DFT results

amorphous In-Zn mixed oxide with a molar In-to-Zn ratio of 1:3, O atom (bonded to 1 In and 2 Zn at 1.91 to 2.05 Å), no defects, quench #6
functional: r2SCAN with semicore states
remark: such values missed their lab check; a learned potential made the glass
oxygen-17 quadrupolar coupling C_Q: 4.06 MHz

the reaction Rh(acac)(cod)(g) + 67/2 O3(g) → Rh(s) + 13 CO2(g) + 67/2 O2(g) + 19/2 H2O(g), acac: acetylacetonate, cod: 1,5-cyclooctadiene
functional: ωB97M-V with measured sublimation enthalpies
remark: this method missed its lab check
ΔH$_{r}$ at 298 K: -136.05 eV

aqueous [Zr(C2H4NO2)(OH)(H2O)4]²⁺, pentagonal bipyramidal, singlet, ligand bound by 1 O on N and 1 carbonyl O, protonated at amide N; ligand, in any protonation state: acetohydroxamate
functional: ωB97M-V/SMD//B3LYP-D4 with 12 explicit outer waters
total intrinsic atomic orbital (IAO) charge on the outer waters: 0.63 e

monoclinic hafnium dioxide (space group No. 14), scandium–carbon defect pair (Sc$_{\mathrm{Hf}}$–C$_{\mathrm{O}}$), charge +2, spin 1/2, on the O site with 3 Hf at a mean 2.08 Å, about C1 symmetry, nucleus: Sc with 6 O at 2.04 to 2.24 Å and 1 C at 2.65 Å, part of the defect, 2.65 Å from the atom with the most spin
functional: HSE06
remark: transition-metal guests' couplings missed their lab check
a$_{iso}$(⁴⁵Sc): -3.58 MHz
axial anisotropic part b of the scandium-45 hyperfine tensor (A∥ = a + 2b): -0.65 MHz